Relaxed structures from a DFT study of Fe on Zr's site in HfZrO4 (P-1)

They can include metastable forms and reference structures, such as a clean host or a free molecule. Learned potentials proposed many of the starting structures, and made any amorphous part.

A periodic cell (FeHf24O96Zr23, charge +2), relaxed in r2SCAN with forces of up to 0.12 eV/Å left:
144
Lattice="4.2063 -10.4216 -5.2528 -4.2767 -10.3946 5.2606 -6.9153 -0.0147 -10.4522" pbc="T T T"
Zr -3.606 -10.642 -14.175
O -2.421 -9.178 -12.891
O -4.34 -11.326 -12.305
Fe -0.799 -10.379 -12.29
O -4.318 -6.12 -12.281
Hf -3.127 -12.756 -11.575
Hf -3.133 -7.646 -11.55
O -4.853 -13.884 -11.272
O -4.859 -8.704 -11.256
O -1.565 -11.517 -10.729
O -6.731 -16.916 -10.563
O -6.714 -11.704 -10.579
O -6.721 -6.499 -10.575
O -6.686 -1.291 -10.57
O -2.211 -8.939 -10.122
O -3.864 -12.153 -9.677
O -3.936 -6.906 -9.684
O -3.926 -17.42 -9.634
Hf -5.605 -13.239 -9.394
Hf -5.633 -8.021 -9.376
Hf -5.587 -2.83 -9.405
Hf -5.674 -18.443 -9.349
Hf -0.566 -8.009 -9.287
Zr -2.735 -15.846 -8.96
Zr -2.715 -10.611 -8.968
Zr -2.72 -5.429 -8.959
Zr -7.875 -15.849 -8.929
Zr -7.839 -10.646 -8.937
Zr -7.84 -5.424 -8.938
O -4.448 -14.765 -8.668
O 0.672 -9.522 -8.71
O -4.423 -4.321 -8.664
O -4.455 -9.526 -8.649
O -6.252 -11.782 -7.969
O -1.143 -11.777 -8.019
O -6.257 -6.551 -7.957
O -1.14 -6.573 -7.951
O -6.128 -1.307 -7.971
O -6.306 -17.022 -7.95
O -6.748 -14.284 -7.728
O -1.648 -14.282 -7.745
O -6.757 -9.057 -7.72
O -1.602 -9.065 -7.662
O -6.729 -3.801 -7.747
O -3.499 -16.623 -7.076
O 1.679 -11.313 -7.084
O -8.565 -11.308 -7.022
O -3.44 -11.299 -7.042
O -8.562 -6.095 -7.006
O -3.441 -6.089 -7.035
Zr -5.16 -10.194 -6.761
Zr -5.169 -4.984 -6.76
Zr -5.187 -15.419 -6.746
Zr -0.034 -10.205 -6.749
Hf -2.16 -17.949 -6.346
Hf -7.386 -12.819 -6.334
Hf -2.28 -12.809 -6.339
Hf -7.399 -7.604 -6.307
Hf -2.266 -7.59 -6.292
O -4.522 -19.555 -6.08
O -9.106 -13.887 -6.017
O -3.976 -13.925 -6.032
O -9.088 -8.717 -5.967
O -3.977 -8.673 -6.019
O 1.163 -8.699 -6.048
O -3.942 -3.485 -6.044
O -0.711 -16.887 -5.368
O -0.72 -11.698 -5.368
O -5.833 -16.892 -5.33
O -5.811 -11.71 -5.348
O -5.839 -6.475 -5.331
O -0.691 -6.475 -5.345
O -6.311 -14.34 -5.109
O -1.177 -14.346 -5.125
O -6.293 -9.143 -5.106
O -1.166 -9.132 -5.09
O -6.262 -3.884 -5.12
O -1.155 -3.911 -5.134
O -3.094 -17.428 -4.555
O 2.107 -12.136 -4.456
O 2.11 -6.928 -4.477
O -3.002 -1.7 -4.492
O -3.041 -12.157 -4.429
O -8.141 -12.142 -4.432
O -3.023 -6.931 -4.414
Hf 0.389 -13.226 -4.152
Hf 0.405 -8.024 -4.15
Hf -4.702 -2.792 -4.164
Hf -4.737 -13.252 -4.144
Hf -4.722 -8.019 -4.149
Zr -6.898 -10.661 -3.755
Zr -1.861 -15.859 -3.728
Zr -1.842 -10.638 -3.715
Zr -1.801 -5.418 -3.706
O -3.58 -14.772 -3.442
O 1.56 -14.732 -3.443
O -8.732 -9.655 -3.384
O -3.611 -9.547 -3.417
O 1.605 -9.501 -3.429
O -3.525 -4.273 -3.43
O -0.273 -16.976 -2.747
O -5.438 -11.772 -2.701
O -0.259 -11.768 -2.748
O -5.335 -6.562 -2.71
O -0.231 -6.565 -2.739
O -0.755 -19.472 -2.49
O -5.864 -14.268 -2.484
O -0.765 -14.275 -2.512
O -5.957 -9.072 -2.452
O -0.735 -9.06 -2.497
O -0.708 -3.85 -2.514
O -7.824 -11.37 -1.874
O -2.598 -16.54 -1.847
O -2.564 -11.291 -1.795
O -2.534 -6.068 -1.801
Zr -4.285 -15.39 -1.5
Zr 0.844 -15.378 -1.526
Zr -4.273 -10.192 -1.491
Zr 0.852 -10.184 -1.531
Zr 0.878 -4.998 -1.536
Zr -4.235 -4.931 -1.518
Hf -1.397 -18.006 -1.085
Hf -1.374 -12.803 -1.092
Hf -1.368 -7.59 -1.091
Hf -1.335 -2.381 -1.094
Hf -6.498 -12.841 -1.049
O -3.094 -13.884 -0.799
O -3.103 -8.66 -0.798
O -3.056 -3.448 -0.795
O -4.945 -11.677 -0.099
O -0.31 -19.523 0.145
O -0.272 -14.33 0.107
O -5.426 -9.106 0.128
O -0.277 -9.125 0.11
O -0.245 -3.924 0.097
O -2.128 -12.138 0.802
O -2.12 -6.932 0.811
Hf -3.839 -13.209 1.109
Hf -3.814 -8.022 1.121
Zr -6.074 -10.611 1.543
O -2.676 -14.723 1.809
O -2.653 -9.521 1.819
O -4.482 -11.752 2.517
Zr -3.377 -10.188 3.733

A periodic cell (FeHf24O96Zr23, charge -3, atomic moments summing to 3.1 μB), relaxed in r2SCAN:
144
Lattice="4.2063 -10.4216 -5.2528 -4.2767 -10.3946 5.2606 -6.9153 -0.0147 -10.4522" pbc="T T T"
Zr -3.543 -10.642 -14.132
O -2.615 -9.027 -13.043
O -4.295 -6.115 -12.261
O -4.339 -11.304 -12.246
Fe -0.911 -10.23 -12.012
Hf -3.092 -7.672 -11.559
Hf -3.111 -12.776 -11.544
O -4.864 -13.889 -11.256
O -4.87 -8.681 -11.264
O -6.739 -16.898 -10.554
O -6.725 -11.703 -10.556
O -6.703 -6.5 -10.56
O -6.67 -1.295 -10.568
O -1.6 -11.77 -10.508
O -2.146 -9.076 -10.275
O -3.938 -12.135 -9.653
O -3.91 -6.941 -9.651
O -3.919 -17.366 -9.644
Hf -5.614 -13.234 -9.365
Hf -0.473 -8.087 -9.438
Hf -5.593 -8.043 -9.363
Hf -5.647 -18.471 -9.332
Hf -5.599 -2.838 -9.344
Zr -2.677 -10.639 -8.97
Zr -7.846 -15.86 -8.905
Zr -2.725 -15.857 -8.941
Zr -7.84 -10.647 -8.917
Zr -2.687 -5.463 -8.946
Zr -7.81 -5.447 -8.907
O 0.709 -9.564 -8.663
O -4.454 -14.743 -8.65
O -4.451 -9.555 -8.649
O -4.422 -4.351 -8.649
O -1.1 -6.591 -7.968
O -6.271 -1.445 -7.96
O -6.244 -16.961 -7.938
O -6.258 -11.78 -7.937
O -1.098 -11.776 -7.933
O -6.231 -6.596 -7.936
O -6.766 -14.266 -7.704
O -1.635 -14.261 -7.729
O -6.753 -9.077 -7.702
O -1.594 -9.088 -7.706
O -6.729 -3.894 -7.693
O -3.429 -16.461 -7.005
O -8.561 -11.288 -6.994
O -3.424 -11.298 -7.021
O 1.718 -11.299 -7.031
O -8.536 -6.086 -6.992
O -3.405 -6.106 -7.019
Zr -5.179 -15.397 -6.724
Zr -5.156 -10.203 -6.727
Zr -0.018 -10.202 -6.747
Zr -5.142 -4.997 -6.73
Hf -2.333 -18.035 -6.295
Hf -7.395 -12.803 -6.281
Hf -2.258 -12.801 -6.312
Hf -7.375 -7.613 -6.285
Hf -2.232 -7.613 -6.323
O -4.015 -19.027 -6.018
O -9.114 -13.886 -6.011
O -3.982 -13.868 -6.022
O -9.113 -8.651 -6.037
O -3.952 -8.69 -6.022
O 1.172 -8.674 -6.047
O -3.942 -3.496 -6.015
O -5.842 -16.88 -5.323
O -0.7 -16.902 -5.337
O -5.832 -11.695 -5.319
O -0.685 -11.698 -5.332
O -5.796 -6.502 -5.326
O -0.671 -6.507 -5.348
O -6.307 -14.336 -5.09
O -1.169 -14.341 -5.112
O -6.277 -9.132 -5.096
O -1.146 -9.146 -5.105
O -6.27 -3.958 -5.092
O -1.116 -3.963 -5.104
O -3.023 -17.352 -4.389
O -8.154 -12.177 -4.395
O -3.006 -12.154 -4.409
O 2.126 -12.164 -4.43
O -2.99 -6.962 -4.414
O 2.14 -6.962 -4.432
O -2.96 -1.778 -4.393
Hf -4.742 -13.219 -4.117
Hf 0.418 -13.232 -4.144
Hf -4.725 -8.034 -4.122
Hf 0.424 -8.04 -4.139
Hf -4.716 -2.799 -4.134
Zr -1.825 -15.846 -3.699
Zr -1.812 -10.64 -3.692
Zr -1.809 -5.439 -3.704
Zr -7.022 -10.63 -3.625
O -8.697 -9.534 -3.483
O 1.569 -14.758 -3.438
O -3.564 -14.738 -3.417
O 1.558 -9.567 -3.449
O -3.543 -9.539 -3.416
O -3.535 -4.35 -3.416
O -0.236 -16.982 -2.718
O -5.311 -11.774 -2.706
O -0.237 -11.782 -2.723
O -5.347 -6.556 -2.722
O -0.217 -6.573 -2.73
O -0.755 -19.465 -2.5
O -5.875 -14.258 -2.472
O -0.731 -14.259 -2.484
O -0.739 -9.055 -2.49
O -5.852 -9.044 -2.478
O -0.7 -3.86 -2.488
O -2.545 -16.481 -1.771
O -7.621 -11.314 -1.765
O -2.531 -11.281 -1.769
O -2.521 -6.085 -1.775
Zr -4.295 -15.399 -1.505
Zr 0.858 -15.386 -1.507
Zr -4.288 -10.194 -1.504
Zr 0.865 -10.189 -1.523
Zr -4.264 -4.988 -1.501
Zr 0.899 -4.998 -1.516
Hf -1.376 -18.001 -1.075
Hf -6.517 -12.779 -1.063
Hf -1.371 -12.803 -1.071
Hf -1.356 -7.599 -1.07
Hf -1.328 -2.389 -1.064
O -3.091 -13.876 -0.788
O -3.076 -8.67 -0.792
O -3.051 -3.469 -0.791
O -4.921 -11.695 -0.078
O -0.301 -19.543 0.092
O -0.278 -14.333 0.131
O -5.396 -9.137 0.143
O -0.271 -9.132 0.129
O -0.244 -3.931 0.129
O -2.122 -12.159 0.834
O -2.104 -6.953 0.831
Hf -3.846 -13.233 1.117
Hf -3.832 -8.017 1.104
Zr -6.061 -10.638 1.548
O -2.67 -14.744 1.818
O -2.664 -9.542 1.805
O -4.466 -11.763 2.531
Zr -3.38 -10.173 3.74

A periodic cell (FeHf24O96Zr23, charge -1, atomic moments summing to 4.8 μB), relaxed in r2SCAN:
144
Lattice="4.2063 -10.4216 -5.2528 -4.2767 -10.3946 5.2606 -6.9153 -0.0147 -10.4522" pbc="T T T"
Zr -3.559 -10.651 -14.148
O -2.494 -9.091 -12.967
O -4.338 -11.311 -12.256
O -4.295 -6.112 -12.261
Fe -0.806 -10.202 -12.028
Hf -3.111 -12.779 -11.563
Hf -3.1 -7.66 -11.555
O -4.86 -13.89 -11.265
O -4.862 -8.686 -11.264
O -6.731 -16.905 -10.556
O -6.719 -11.703 -10.564
O -1.569 -11.667 -10.6
O -6.701 -6.5 -10.565
O -6.673 -1.295 -10.573
O -2.094 -9.096 -10.299
O -3.896 -12.155 -9.658
O -3.895 -6.953 -9.652
O -3.916 -17.374 -9.641
Hf -5.607 -13.235 -9.374
Hf -0.492 -8.066 -9.398
Hf -5.601 -8.036 -9.365
Hf -5.593 -2.83 -9.357
Hf -5.641 -18.465 -9.326
Zr -2.688 -10.631 -8.974
Zr -7.852 -15.852 -8.914
Zr -2.725 -15.851 -8.944
Zr -7.841 -10.644 -8.923
Zr -2.694 -5.451 -8.949
Zr -7.818 -5.443 -8.92
O -4.453 -14.752 -8.657
O -4.447 -9.551 -8.658
O 0.7 -9.554 -8.667
O -4.42 -4.345 -8.656
O -6.255 -11.778 -7.951
O -1.117 -11.777 -7.965
O -1.112 -6.582 -7.97
O -6.242 -1.405 -7.963
O -6.264 -16.98 -7.941
O -6.239 -6.579 -7.945
O -6.757 -14.268 -7.711
O -1.635 -14.264 -7.732
O -6.748 -9.069 -7.707
O -1.602 -9.073 -7.714
O -6.723 -3.88 -7.708
O -3.45 -16.499 -7.02
O -8.562 -11.293 -7.004
O -3.425 -11.294 -7.023
O 1.707 -11.302 -7.041
O -8.546 -6.097 -7.001
O -3.41 -6.097 -7.022
Zr -0.021 -10.2 -6.751
Zr -5.18 -15.4 -6.731
Zr -5.153 -10.201 -6.739
Zr -5.141 -4.995 -6.736
Hf -2.313 -18.034 -6.313
Hf -7.395 -12.807 -6.298
Hf -2.264 -12.803 -6.319
Hf -7.379 -7.61 -6.289
Hf -2.24 -7.607 -6.314
O -4.031 -19.119 -6.028
O -9.113 -13.88 -6.011
O -3.983 -13.88 -6.026
O -9.093 -8.688 -5.994
O -3.962 -8.679 -6.026
O 1.172 -8.679 -6.044
O -3.946 -3.478 -6.031
O -0.719 -16.909 -5.351
O -5.836 -16.887 -5.325
O -5.826 -11.7 -5.33
O -0.692 -11.7 -5.345
O -5.808 -6.492 -5.328
O -0.674 -6.493 -5.348
O -6.306 -14.338 -5.094
O -1.171 -14.347 -5.114
O -6.284 -9.137 -5.092
O -1.149 -9.142 -5.108
O -6.262 -3.928 -5.099
O -1.134 -3.939 -5.117
O -3.041 -17.368 -4.424
O -8.146 -12.16 -4.4
O -3.016 -12.155 -4.414
O 2.126 -12.16 -4.434
O -2.997 -6.953 -4.413
O 2.138 -6.952 -4.439
O -2.968 -1.755 -4.416
Hf -4.739 -13.227 -4.126
Hf 0.409 -13.234 -4.148
Hf -4.719 -8.028 -4.126
Hf 0.423 -8.033 -4.143
Hf -4.708 -2.796 -4.144
Zr -1.84 -15.851 -3.711
Zr -6.975 -10.635 -3.672
Zr -1.817 -10.64 -3.703
Zr -1.806 -5.43 -3.707
O 1.571 -14.753 -3.44
O -3.568 -14.745 -3.424
O -8.678 -9.541 -3.385
O -3.548 -9.54 -3.421
O 1.588 -9.539 -3.437
O -3.538 -4.33 -3.427
O -0.251 -16.976 -2.732
O -5.37 -11.766 -2.709
O -0.237 -11.775 -2.732
O -5.355 -6.566 -2.716
O -0.218 -6.568 -2.731
O -0.754 -19.463 -2.492
O -5.872 -14.255 -2.476
O -0.736 -14.263 -2.493
O -5.85 -9.055 -2.474
O -0.725 -9.057 -2.494
O -0.699 -3.856 -2.498
O -2.559 -16.492 -1.788
O -7.682 -11.278 -1.76
O -2.54 -11.289 -1.784
O -2.527 -6.082 -1.786
Zr -4.293 -15.392 -1.503
Zr 0.856 -15.387 -1.511
Zr -4.272 -10.189 -1.5
Zr 0.868 -10.187 -1.523
Zr -4.261 -4.982 -1.507
Zr 0.896 -4.993 -1.524
Hf -1.381 -17.999 -1.074
Hf -6.518 -12.782 -1.062
Hf -1.37 -12.803 -1.079
Hf -1.354 -7.595 -1.08
Hf -1.331 -2.391 -1.076
O -3.092 -13.876 -0.792
O -3.075 -8.67 -0.793
O -3.055 -3.468 -0.795
O -4.931 -11.685 -0.092
O -0.294 -19.536 0.123
O -0.273 -14.332 0.122
O -5.396 -9.131 0.141
O -0.266 -9.13 0.122
O -0.241 -3.93 0.121
O -2.123 -12.149 0.821
O -2.107 -6.942 0.819
Hf -3.844 -13.224 1.11
Hf -3.828 -8.015 1.105
Zr -6.061 -10.628 1.55
O -2.671 -14.736 1.814
O -2.657 -9.527 1.813
O -4.474 -11.76 2.523
Zr -3.378 -10.177 3.737

A periodic cell (FeHf24O96Zr23, charge +1, atomic moments summing to 2.9 μB), relaxed in r2SCAN with forces of up to 0.12 eV/Å left:
144
Lattice="4.2063 -10.4216 -5.2528 -4.2767 -10.3946 5.2606 -6.9153 -0.0147 -10.4522" pbc="T T T"
Zr -3.596 -10.655 -14.173
O -2.349 -9.175 -12.856
O -4.323 -11.312 -12.3
O -4.313 -6.112 -12.277
Fe -0.782 -10.296 -12.245
Hf -3.108 -12.742 -11.566
Hf -3.116 -7.643 -11.518
O -4.845 -13.869 -11.278
O -4.859 -8.693 -11.259
O -1.545 -11.469 -10.72
O -6.726 -16.905 -10.564
O -6.713 -11.695 -10.58
O -6.724 -6.493 -10.575
O -6.681 -1.286 -10.565
O -2.219 -8.954 -10.149
O -3.851 -12.139 -9.679
O -3.953 -6.883 -9.68
O -3.925 -17.386 -9.642
Hf -5.597 -13.221 -9.395
Hf -0.558 -8.07 -9.357
Hf -5.624 -8.014 -9.374
Hf -5.566 -2.821 -9.393
Hf -5.657 -18.419 -9.342
Zr -2.728 -15.834 -8.956
Zr -2.707 -10.574 -8.972
Zr -2.707 -5.438 -8.957
Zr -7.873 -15.842 -8.923
Zr -7.844 -10.636 -8.936
Zr -7.834 -5.423 -8.938
O -4.452 -14.747 -8.672
O 0.685 -9.54 -8.679
O -4.413 -4.31 -8.652
O -4.471 -9.526 -8.649
O -6.253 -11.771 -7.966
O -1.14 -11.776 -8.015
O -1.138 -6.592 -7.971
O -6.253 -6.542 -7.956
O -6.109 -1.301 -7.954
O -6.309 -17.01 -7.948
O -6.753 -14.268 -7.729
O -1.644 -14.277 -7.74
O -1.596 -9.079 -7.67
O -6.765 -9.045 -7.715
O -6.724 -3.795 -7.738
O -3.498 -16.563 -7.065
O 1.694 -11.314 -7.062
O -8.565 -11.294 -7.02
O -3.435 -11.286 -7.035
O -8.562 -6.087 -7.009
O -3.427 -6.079 -7.025
Zr -5.156 -10.184 -6.76
Zr -5.154 -4.971 -6.755
Zr -5.193 -15.4 -6.746
Zr -0.023 -10.203 -6.748
Hf -2.302 -18.035 -6.351
Hf -7.388 -12.806 -6.324
Hf -2.278 -12.801 -6.342
Hf -7.387 -7.587 -6.307
Hf -2.256 -7.594 -6.307
O -4.195 -19.333 -6.118
O -9.104 -13.876 -6.015
O -3.983 -13.901 -6.036
O -9.078 -8.706 -5.957
O -3.977 -8.663 -6.024
O 1.175 -8.695 -6.036
O -3.948 -3.451 -6.046
O -0.759 -16.924 -5.379
O -0.713 -11.705 -5.365
O -5.847 -16.87 -5.334
O -5.807 -11.696 -5.346
O -5.828 -6.463 -5.333
O -0.685 -6.478 -5.349
O -1.179 -14.36 -5.123
O -6.311 -14.328 -5.105
O -6.292 -9.131 -5.105
O -1.154 -9.133 -5.096
O -6.255 -3.867 -5.114
O -1.159 -3.914 -5.135
O -3.102 -17.417 -4.52
O 2.118 -6.925 -4.469
O -2.978 -1.726 -4.454
O -3.031 -12.159 -4.427
O -8.13 -12.132 -4.426
O 2.114 -12.144 -4.447
O -3.01 -6.937 -4.414
Hf 0.386 -13.234 -4.157
Hf -4.736 -13.246 -4.142
Hf -4.719 -8.015 -4.136
Hf 0.414 -8.022 -4.147
Hf -4.689 -2.791 -4.147
Zr -1.869 -15.878 -3.742
Zr -6.896 -10.647 -3.745
Zr -1.832 -10.638 -3.716
Zr -1.809 -5.42 -3.704
O -3.585 -14.771 -3.449
O 1.565 -14.731 -3.443
O -8.697 -9.593 -3.376
O -3.577 -9.541 -3.423
O 1.622 -9.5 -3.425
O -3.544 -4.3 -3.431
O -0.269 -16.97 -2.751
O -5.435 -11.773 -2.704
O -0.246 -11.767 -2.748
O -5.372 -6.576 -2.712
O -0.231 -6.562 -2.739
O -0.755 -19.465 -2.48
O -5.864 -14.263 -2.48
O -0.76 -14.268 -2.513
O -5.894 -9.078 -2.482
O -0.721 -9.059 -2.497
O -0.709 -3.852 -2.512
O -2.588 -16.53 -1.836
O -7.78 -11.271 -1.81
O -2.558 -11.293 -1.8
O -2.543 -6.079 -1.801
Zr -4.288 -15.395 -1.51
Zr 0.846 -15.367 -1.528
Zr -4.271 -10.185 -1.495
Zr 0.859 -10.179 -1.528
Zr -4.265 -4.972 -1.509
Zr 0.889 -4.993 -1.533
Hf -1.393 -17.997 -1.079
Hf -1.372 -12.801 -1.092
Hf -1.364 -7.588 -1.089
Hf -1.335 -2.392 -1.089
Hf -6.496 -12.822 -1.044
O -3.094 -13.884 -0.8
O -3.087 -8.669 -0.794
O -3.059 -3.467 -0.797
O -4.936 -11.68 -0.101
O -0.264 -14.321 0.109
O -5.419 -9.125 0.13
O -0.274 -9.119 0.112
O -0.236 -3.919 0.105
O -0.296 -19.517 0.167
O -2.127 -12.137 0.803
O -2.129 -6.922 0.805
Hf -3.842 -13.208 1.104
Hf -3.832 -8.014 1.105
Zr -6.069 -10.613 1.551
O -2.677 -14.719 1.808
O -2.658 -9.512 1.82
O -4.473 -11.753 2.523
Zr -3.374 -10.177 3.736

A periodic cell (FeHf24O96Zr23, charge +3, atomic moments summing to 1 μB), relaxed in r2SCAN:
144
Lattice="4.2063 -10.4216 -5.2528 -4.2767 -10.3946 5.2606 -6.9153 -0.0147 -10.4522" pbc="T T T"
Zr -3.652 -10.644 -14.209
O -2.494 -9.253 -12.878
O -4.357 -11.358 -12.323
Fe -1.05 -10.496 -12.327
O -4.318 -6.106 -12.275
Hf -3.194 -12.822 -11.582
Hf -3.15 -7.589 -11.58
O -4.815 -8.721 -11.256
O -4.875 -13.918 -11.25
O -0.67 -9.13 -11.103
O -1.664 -11.531 -10.781
O -6.735 -16.919 -10.564
O -6.706 -11.707 -10.572
O -6.696 -6.507 -10.575
O -6.699 -1.298 -10.579
O -1.922 -9.01 -10.313
O -3.938 -17.388 -9.656
O -3.873 -12.19 -9.662
O -3.86 -6.973 -9.679
Hf -5.659 -18.44 -9.356
Hf -5.63 -13.254 -9.368
Hf -5.609 -8.024 -9.377
Hf -5.584 -2.86 -9.434
Hf -0.448 -7.923 -9.217
Zr -2.741 -15.85 -8.96
Zr -2.707 -5.421 -8.954
Zr -7.879 -15.843 -8.937
Zr -2.729 -10.673 -8.945
Zr -7.829 -10.642 -8.931
Zr -7.839 -5.434 -8.944
O -4.394 -9.523 -8.665
O 0.717 -9.47 -8.66
O -4.432 -4.351 -8.687
O -4.452 -14.768 -8.648
O -6.245 -11.782 -7.957
O -1.139 -11.771 -8.04
O -6.246 -6.555 -7.962
O -6.159 -1.363 -8.013
O -6.314 -17.043 -7.942
O -1.115 -6.535 -7.921
O -6.739 -3.822 -7.758
O -6.746 -14.283 -7.715
O -1.64 -14.273 -7.748
O -6.719 -9.057 -7.721
O -1.62 -9.041 -7.716
O -3.483 -16.627 -7.067
O -3.44 -11.314 -7.06
O 1.671 -11.313 -7.089
O -8.559 -11.308 -7.016
O -8.568 -6.113 -7.026
O -3.435 -6.08 -7.035
Zr -5.159 -10.193 -6.75
Zr -0.039 -10.192 -6.759
Zr -5.169 -4.992 -6.769
Zr -5.168 -15.416 -6.729
Hf -7.376 -12.809 -6.318
Hf -2.275 -12.818 -6.326
Hf -7.393 -7.599 -6.307
Hf -2.269 -7.586 -6.293
O -3.959 -3.447 -6.073
O -9.095 -13.884 -6.017
O -3.977 -13.92 -6.013
O -3.977 -8.677 -6.02
O 1.16 -8.697 -6.038
O -9.063 -8.742 -5.941
O -0.674 -16.857 -5.365
O -0.726 -11.689 -5.373
O -5.815 -16.886 -5.305
O -5.828 -11.685 -5.329
O -5.836 -6.479 -5.336
O -0.688 -6.464 -5.336
O -6.311 -14.325 -5.099
O -1.177 -14.327 -5.127
O -6.301 -9.138 -5.092
O -1.171 -9.121 -5.109
O -6.263 -3.897 -5.123
O -1.163 -3.887 -5.14
O -3.039 -17.398 -4.552
O 2.093 -12.14 -4.476
O 2.115 -6.93 -4.468
O -3.029 -1.666 -4.5
O -8.157 -12.116 -4.38
O -3.053 -12.14 -4.432
O -3.02 -6.928 -4.42
Hf 0.388 -13.22 -4.152
Hf 0.4 -8.015 -4.152
Hf -4.697 -2.815 -4.169
Hf -4.75 -13.229 -4.129
Hf -4.717 -8.017 -4.147
Zr -1.837 -15.819 -3.709
Zr -6.949 -10.601 -3.722
Zr -1.842 -10.633 -3.718
Zr -1.792 -5.418 -3.714
O -3.573 -14.749 -3.431
O 1.56 -14.728 -3.441
O -3.602 -9.542 -3.416
O 1.587 -9.509 -3.437
O -3.516 -4.264 -3.448
O -8.748 -9.557 -3.249
O -0.271 -16.973 -2.743
O -0.26 -11.766 -2.744
O -5.511 -11.738 -2.682
O -0.221 -6.557 -2.734
O -5.313 -6.538 -2.717
O -0.744 -19.471 -2.486
O -0.761 -14.274 -2.507
O -5.861 -14.249 -2.477
O -0.731 -9.057 -2.498
O -5.935 -9.035 -2.451
O -0.708 -3.843 -2.527
O -2.601 -16.54 -1.847
O -7.917 -11.275 -1.768
O -2.573 -11.295 -1.802
O -2.523 -6.064 -1.812
Zr -4.277 -15.367 -1.49
Zr 0.835 -15.403 -1.529
Zr -4.27 -10.181 -1.491
Zr 0.857 -10.188 -1.528
Zr 0.863 -4.99 -1.543
Zr -4.219 -4.919 -1.523
Hf -1.4 -18.008 -1.084
Hf -1.37 -12.791 -1.088
Hf -1.36 -7.589 -1.092
Hf -6.301 -7.487 -1.103
Hf -1.34 -2.38 -1.11
Hf -6.498 -12.824 -1.038
O -3.087 -13.871 -0.788
O -3.095 -8.66 -0.792
O -3.056 -3.444 -0.8
O -4.947 -11.662 -0.093
O -0.303 -19.521 0.144
O -0.286 -14.332 0.115
O -5.426 -9.08 0.129
O -0.251 -9.126 0.11
O -0.25 -3.934 0.077
O -2.126 -12.12 0.801
O -2.112 -6.931 0.8
Hf -3.833 -13.195 1.108
Hf -3.804 -8.019 1.127
Zr -6.067 -10.591 1.551
O -2.676 -14.716 1.81
O -2.631 -9.503 1.836
O -4.483 -11.744 2.515
Zr -3.371 -10.192 3.737
